Calculated properties

Formula	Case	Theory	Remark	Result
Cu2O(100) terminated by 5.6 bridging OH per nm² (native Cu oxide model) with the chemisorbed product of MoOF4 at O-H*, namely O-MoOF3*, after HF is eliminated	reaction MoOF3* + H2 → MoHOF2* + HF, cell footprint 1.43 nm², gas pressure set to 10 Pa	transition-state theory on r2SCAN+rVV10	not checked against measurements; the precursor's own reaction is doubtful	Arrhenius activation energy of the surface reaction starting from the adsorbed state at 250 °C 1.06 eV; log10 of the frequency factor for reaction of the adsorbed molecule in s⁻¹ at 250 °C 10.1; log10(k/s⁻¹) from the adsorbed state at 250 °C -0.1; log10 of the rate constant of the reverse reaction in s⁻¹ at 250 °C 12.0; Arrhenius-form activation energy for release of the gaseous product from the surface at 250 °C 0.44 eV; lg(A/s⁻¹), desorption of the gaseous product, T = 250 °C 15.3
Ru(dmpd)2-dosed a-TiO2, 4.1 OH/nm², i.e. O-H* + Ru(dmpd)2 → O-Ru(dmpd)* + Hdmpd	reaction Ru(dmpd)* + H2 → RuH(dmpd)* + H* (with that H on an atom that held the fragment), cell footprint 1.46 nm², gas pressure set to 10 Pa	transition-state theory on rev-vdW-DF2//r2SCAN+rVV10	not checked against measurements; one patch of a glass that a learned potential made; the precursor's own reaction is doubtful	Arrhenius activation energy of the surface reaction starting from the adsorbed state at 250 °C 0.49 eV; log10(k/s⁻¹) from the adsorbed state at 250 °C 8.0; log10 of the rate constant of the reverse reaction in s⁻¹ at 250 °C 7.3; log10 of the forward turnover frequency in s⁻¹ at 250 °C, neglecting the reverse reaction 0.4
F-terminated amorphous HfO2 (6.7 F nm⁻²)	reaction [C4H9S]* + MoCl5 → Cl* + [C4H9S]MoCl4 at a full inhibitor layer of butanethiol (bound by BuSH + F* → C4H9S* + HF; 4.2 per nm²), cell footprint 1.19 nm², gas pressure set to 10 Pa	transition-state theory on HSE06-D3(BJ)//r2SCAN+rVV10	not checked against measurements; from a constrained structure, not a true saddle; one patch of a glass that a learned potential made; the slab has a lower form; the top may be a constrained point on the way into the layer; with estimated vibrations	Arrhenius activation energy of the surface reaction starting from the adsorbed state at 400 °C 0.65 eV
bare TiN(100)	reaction Ru(EtCp)2 → C14H17Ru* + H* (by C-H scission, on the surface's metal atoms; Ru(EtCp)2 = bis(ethylcyclopentadienyl)ruthenium) at a full inhibitor layer of phenylphosphonic acid (bound by PhPO3H2 → PC6H6O3* + ½ H2; 4.5 per nm²), 1.78 nm² cell, gas at 10 Pa	transition-state theory on r2SCAN+rVV10	not checked against measurements; from a constrained structure, not a true saddle; its electronic state is in doubt; with estimated vibrations	Arrhenius activation energy of the surface reaction starting from the adsorbed state at 250 °C 3.48 eV; log10 of the frequency factor for reaction of the adsorbed molecule in s⁻¹ at 250 °C 13.5; log10(k/s⁻¹) from the adsorbed state at 250 °C -20.1
α-cristobalite SiO2(101) with 4.9 single silanols per nm²	reaction Ru(tmm)(CO)3 → Ru(tmm)(CO)2* + CO (Ru(tmm)(CO)3 = tricarbonyl(trimethylenemethane)ruthenium), 1.63 nm² cell, gas at 10 Pa	transition-state theory on ωB97M-V//r2SCAN+rVV10	r2SCAN+rVV10 missed its lab check on sticking probabilities; a lower path may exist	Arrhenius activation energy of the surface reaction starting from the adsorbed state at 250 °C 1.59 eV; log10(k/s⁻¹) from the adsorbed state at 250 °C -2.5; log10 of the rate constant of the reverse reaction in s⁻¹ at 250 °C 9.0; log10 of the reactive sticking coefficient at 250 °C -14.6
clean tungsten (110) surface	reaction HfCp(OMe)3 → C8H13HfO3* + H* (by C-H scission; HfCp(OMe)3 = (cyclopentadienyl)trimethoxohafnium) at a full inhibitor layer of butanethiol (bound by BuSH → C4H9S* + ½ H2; 6.1 per nm²), cell footprint 1.48 nm², gas pressure set to 10 Pa	transition-state theory on r2SCAN+rVV10	not checked against measurements; from a constrained structure, not a true saddle; the inhibitors move aside, over an unknown barrier; with estimated vibrations	Arrhenius activation energy of the surface reaction starting from the adsorbed state at 250 °C 5.41 eV; log10 of the frequency factor for reaction of the adsorbed molecule in s⁻¹ at 250 °C 7.1; log10(k/s⁻¹) from the adsorbed state at 250 °C -45.0; log10 of the reactive sticking coefficient at 250 °C -60.1
amorphous WO3 with an OH density of 4.1 nm⁻², as a model of native W oxide	reaction O-H* + MoO2Cl2 → O-MoO2Cl* + HCl at a full inhibitor layer of 3-hexyne (bound by hexyne + H* → C6H11*; 2.7 per nm²), cell footprint 1.46 nm², gas pressure set to 10 Pa	transition-state theory on HSE06-D3(BJ)//r2SCAN+rVV10	not checked against measurements; from a constrained structure, not a true saddle; one patch of a glass that a learned potential made; with estimated vibrations	Arrhenius activation energy of the surface reaction starting from the adsorbed state at 400 °C 1.79 eV; log10(k/s⁻¹) from the adsorbed state at 400 °C -1.6; log10 of the rate constant of the reverse reaction in s⁻¹ at 400 °C 6.8; log10 of the reactive sticking coefficient at 400 °C -14.3
amorphous Al2O3 with 7.2 OH per nm², carrying the product of O-H* + MoCp2H2 → O-MoH2(C5H5)* + CpH	reaction MoH2(C5H5)* + H2 → MoH3* + CpH, 1.11 nm² cell, gas at 10 Pa	transition-state theory on HSE06-D3(BJ)//r2SCAN+rVV10	not checked against measurements; a lower path may exist; a spin crossing wasn't calculated; one patch of a glass that a learned potential made; the slab has a lower form	Arrhenius activation energy of the surface reaction starting from the adsorbed state at 250 °C 1.49 eV; log10(k/s⁻¹) from the adsorbed state at 250 °C -4.5; log10 of the rate constant of the reverse reaction in s⁻¹ at 250 °C 5.0; log10 of the forward turnover frequency in s⁻¹ at 250 °C, neglecting the reverse reaction -11.7